Simulation summary

Q: What does r2SCAN-D4//ωB97X-D3(BJ) give for the SnCl3 + GeH3Cl abstraction channel of the gas-phase SnCl4 + GeH3 reaction?
A: The enthalpy of reaction at 298 K is -66.0 kJ/mol.

Q: What does PW6B95-D3(BJ)//ωB97X-D3(BJ) give for the gas-phase ligand exchange SiH2(CH3)2 + BH3 → SiH3CH3 + BH2CH3 (remark: not checked against measurements)?
A: The enthalpy of reaction at 298 K is -15.2 kJ/mol.

Task: estimate the PBE0-D3(BJ)//ωB97X-D3(BJ) result for the gas-phase oxidative addition RhH(CO)3 + H2S → RhH2(SH)(CO)3 (remark: the same calculation in ωB97M-V missed its lab check on transition metals' reaction enthalpies; the path may end in a higher isomer of the product).
Answer: enthalpy of reaction at 298 K -10.2 kJ/mol

Task: estimate the PW6B95-D3(BJ)//ωB97X-D3(BJ) result for the gas-phase ligand exchange SnH2Cl2 + BH3 → SnH3Cl + BH2Cl (remark: not checked against measurements).
Answer: enthalpy of reaction at 298 K -16.8 kJ/mol

Task: estimate the ωB97M-V//ωB97X-D3(BJ) result for the gas-phase ligand exchange Al(C2H5)(CH3)2 + Zn(C2H5)2 → Al(C2H5)2(CH3) + Zn(C2H5)(CH3) (remark: not checked against measurements).
Answer: enthalpy of reaction at 298 K -3.2 kJ/mol, reaction Gibbs energy ΔrG at 100 °C and 1 bar -2.7 kJ/mol, reaction Gibbs energy ΔrG at 200 °C and 1 bar -2.6 kJ/mol, reaction Gibbs energy ΔrG at 300 °C and 1 bar -2.5 kJ/mol and reaction Gibbs energy ΔrG at 400 °C and 1 bar -2.3 kJ/mol

Q: What does r2SCAN-D4//ωB97X-D3(BJ) give for the gas-phase protolysis Ti(NH2)3F + NH3 → Ti(NH2)4 + HF (remark: the same calculation in ωB97M-V missed its lab check on transition metals' reaction enthalpies)?
A: The enthalpy of reaction at 298 K is 124.7 kJ/mol.

Task: estimate the CCSD(T)//ωB97X-D3(BJ) result for the protonolysis reaction SiCl(CH3)3(g) + PH3(g) → CH3Si(CH3)2PH2(g) + HCl(g).
Answer: enthalpy of reaction at 298 K 90.5 kJ/mol

Q: What does CCSD(T)//ωB97X-D3(BJ) give for gas-phase ligand exchange between InH2Cl and AlH3 to form InH3 and AlH2Cl (remark: not checked against measurements)?
A: The enthalpy of reaction at 298 K is -37.1 kJ/mol.

Q: What does ωB97M-V//ωB97X-D3(BJ) give for the gas-phase protolysis MoH2Cp2 + CH3CH2OH → MoH(CH3CH2O)Cp2 + H2 (remark: this method missed its lab check on transition metals' reaction enthalpies)?
A: The enthalpy of reaction at 298 K is 27.1 kJ/mol, the reaction Gibbs energy ΔrG at 100 °C and 1 bar is 47.9 kJ/mol, the reaction Gibbs energy ΔrG at 200 °C and 1 bar is 53.7 kJ/mol, the reaction Gibbs energy ΔrG at 300 °C and 1 bar is 59.4 kJ/mol and the reaction Gibbs energy ΔrG at 400 °C and 1 bar is 64.9 kJ/mol.

Task: estimate the PBE0-D3(BJ)//ωB97X-D3(BJ) result for the protonolysis reaction NbH2Cl3(g) + H2(g) → NbH3Cl2(g) + HCl(g) (remark: the same calculation in ωB97M-V missed its lab check on transition metals' reaction enthalpies).
Answer: enthalpy of reaction at 298 K 117.6 kJ/mol

Task: estimate the PW6B95-D3(BJ)//ωB97X-D3(BJ) result for the gas-phase ligand exchange Ru(CH3)Cp(CO)2 + AlCl3 → RuCpCl(CO)2 + Al(CH3)Cl2 (remark: not checked against measurements).
Answer: enthalpy of reaction at 298 K 36.6 kJ/mol

Task: estimate the ωB97M-V//ωB97X-D3(BJ) result for gas-phase ligand exchange between ReCl5 and SiH(CH3)3 to form ReHCl4 and SiCl(CH3)3 (remark: not checked against measurements; strong spin-orbit coupling is left out).
Answer: enthalpy of reaction at 298 K -61.3 kJ/mol, reaction Gibbs energy ΔrG at 100 °C and 1 bar -67.8 kJ/mol, reaction Gibbs energy ΔrG at 200 °C and 1 bar -69.5 kJ/mol, reaction Gibbs energy ΔrG at 300 °C and 1 bar -71.1 kJ/mol and reaction Gibbs energy ΔrG at 400 °C and 1 bar -72.8 kJ/mol

Q: What does PBE0-D3(BJ)//ωB97X-D3(BJ) give for the gas-phase reaction Ru(dmpd)2 + Si(NH2)4 → Ru(dmpd)(NH2) + Si(NH2)3(CH(C(CH2)(CH3))2) (second reactant: a molecular model of an amino group; surface modeled: silicon nitride; dmpd: 2,4-dimethylpentadienyl) (remark: not checked against measurements)?
A: The enthalpy of reaction at 298 K is 243.9 kJ/mol.

Q: What does r2SCAN-D4//ωB97X-D3(BJ) give for the gas-phase reaction between SnCl2 and GeH2 yielding the insertion product Sn(GeH2Cl)Cl (remark: the bond is only partly broken in the product)?
A: The enthalpy of reaction at 298 K is -157.0 kJ/mol.

Task: estimate the PW6B95-D3(BJ)//ωB97X-D3(BJ) result for the gas-phase abstraction Hf(N(CH3)2)4 + CH3 → Hf(CH3NCH2)(N(CH3)2)3 + CH4 (remark: the same calculation in ωB97M-V missed its lab check on transition metals' reaction enthalpies).
Answer: enthalpy of reaction at 298 K -74.3 kJ/mol

Task: estimate the PW6B95-D3(BJ)//ωB97X-D3(BJ) result for the protonolysis reaction Sn(CH3)4(g) + CH3CH2OH(g) → Sn(CH3CH2O)(CH3)3(g) + CH4(g).
Answer: enthalpy of reaction at 298 K -58.1 kJ/mol

Task: estimate the r2SCAN-D4//ωB97X-D3(BJ) result for the gas-phase oxidative addition Rh(CH2CHCH2)(CO) + CH3OH → RhH(CH2CHCH2)(CH3O)(CO) (remark: the same calculation in ωB97M-V missed its lab check on transition metals' reaction enthalpies).
Answer: enthalpy of reaction at 298 K -21.5 kJ/mol

Task: estimate the PW6B95-D3(BJ)//ωB97X-D3(BJ) result for gas-phase ligand exchange between SiH3N(CH3)2 and SnCl4 to form SiH2ClN(CH3)2 and SnHCl3 (remark: not checked against measurements).
Answer: enthalpy of reaction at 298 K -44.0 kJ/mol

Task: estimate the r2SCAN-D4//ωB97X-D3(BJ) result for the gas-phase protolysis Sc(Me-amd)3 + H2O2 → Sc(Me-amd)2(OOH) + HMe-amd (HMe-amd: N,N'-dimethylacetamidine, Me-amd: N,N'-dimethylacetamidinate) (remark: the same calculation in ωB97M-V missed its lab check on transition metals' reaction enthalpies).
Answer: enthalpy of reaction at 298 K -22.1 kJ/mol

Task: estimate the CCSD(T)//ωB97X-D3(BJ) result for the gas-phase ligand exchange GaH2(C2H5) + AlH3 → GaH3 + AlH2(C2H5) (remark: not checked against measurements).
Answer: enthalpy of reaction at 298 K -2.2 kJ/mol

Q: What does ωB97M-V//ωB97X-D3(BJ) give for the gas-phase ligand exchange Rh(C2H4)2(acac) + SiH2Cl2 → Rh(C2H4)2Cl + SiH2ClOC(CH3)(CHC(CH3)(O)) (acac: acetylacetonate) (remark: not checked against measurements)?
A: The enthalpy of reaction at 298 K is 71.1 kJ/mol, the reaction Gibbs energy ΔrG at 100 °C and 1 bar is 59.9 kJ/mol, the reaction Gibbs energy ΔrG at 200 °C and 1 bar is 56.9 kJ/mol, the reaction Gibbs energy ΔrG at 300 °C and 1 bar is 53.9 kJ/mol and the reaction Gibbs energy ΔrG at 400 °C and 1 bar is 51.0 kJ/mol.

Q: What does r2SCAN-D4//ωB97X-D3(BJ) give for the protolysis reaction TaBr5(g) + CH3CH(CH3)OH(g) → Ta(CH3CH(CH3)O)Br4(g) + HBr(g) (remark: the same calculation in ωB97M-V missed its lab check on transition metals' reaction enthalpies)?
A: The enthalpy of reaction at 298 K is -47.7 kJ/mol.

Task: estimate the ωB97M-V//ωB97X-D3(BJ) result for the gas-phase abstraction Sb(N(CH3)2)3 + NH2 → Sb(CH3NCH2)(N(CH3)2)2 + NH3.
Answer: enthalpy of reaction at 298 K -72.5 kJ/mol, reaction Gibbs energy ΔrG at 100 °C and 1 bar -77.3 kJ/mol, reaction Gibbs energy ΔrG at 200 °C and 1 bar -78.7 kJ/mol, reaction Gibbs energy ΔrG at 300 °C and 1 bar -80.2 kJ/mol and reaction Gibbs energy ΔrG at 400 °C and 1 bar -81.7 kJ/mol

Task: estimate the r2SCAN-D4//ωB97X-D3(BJ) result for the gas-phase oxidative-addition pathway from RhCl(CO) + SiHCl3 to RhH(SiCl3)Cl(CO) (remark: the same calculation in ωB97M-V missed its lab check on transition metals' reaction enthalpies).
Answer: enthalpy of reaction at 298 K -213.3 kJ/mol